Calculated properties

1. Sn2GeSi in P3m1, #156, As_Si (next to 4 Sn), 1 in 8: LDA substitution energy 0.10 eV
2. Ga3InSe3S in P3m1, #156, Cd_In, 1 in 4: LDA (remark: doubtful: it includes the strain energy of another functional's geometry) substitution energy 0.90 eV
3. MoW2NbSe8 in Pmm2, #25, Sb_W (site 2 of 2), 1 in 4: PBE+D3(BJ) substitution energy 3.35 eV
4. SnGeSi2O8 in Cmmm, #65, Bi_Ge, 1 in 4: PW91 (remark: doubtful: it includes the strain energy of another functional's geometry) substitution energy 4.36 eV
5. Ga8As7Sb in Cm, #8, In_Ga (site 4 of 8), 1 in 24: PET-OMat-S (machine-learned potential) substitution energy 0.27 eV
6. IrO2 in P4_2/mnm, #136, N_O, 1 in 16: SevenNet-l3i5 (machine-learned potential) substitution energy 2.55 eV
7. GaIn3Se3S in P3m1, #156, Ge_In (site 1 of 3), under +3% of biaxial strain in the (0001) plane (on the ordered crystal's own axes), 1 in 12: PBE+D3 (remark: doubtful: it includes the strain energy of another functional's geometry) substitution energy 1.28 eV
8. FeBi2ScO6 in R3, #146, Al_Fe, 1 in 4: r²SCAN (remark: not the ground state; doubtful: it includes the strain energy of another functional's geometry) substitution energy -3.96 eV
9. SbNbTe4 in P2/m, #10, Re_Nb, 1 in 4: PBEsol substitution energy 1.66 eV
10. AgLiF2 in I-42d, #122, Pb_Li, 1 in 8: optB88-vdW (remark: doubtful: it includes the strain energy of another functional's geometry) substitution energy 3.26 eV
11. Al3GaInN5 in R3m, #160, Pb_In, 1 in 4: r2SCAN+rVV10 (remark: doubtful: it includes the strain energy of another functional's geometry) substitution energy 2.68 eV
12. HgCs2S2 in P2_1/c, #14, Al_Hg, 1 in 6: r²SCAN (remark: doubtful: it includes the strain energy of another functional's geometry) substitution energy 0.55 eV